First-principles data

ScNbCo4 in F-43m, neutral Sc vacancy, 24-atom cell, from the pure elements | LDA (remark: doubtful: it includes the strain energy of another functional's geometry) | ΔEf 3.0 eV